{"formula": "LaCaAsS", "sg": "R3m, rhombohedral", "xc": "WC", "calculated Eg^dir [eV]": 0.968}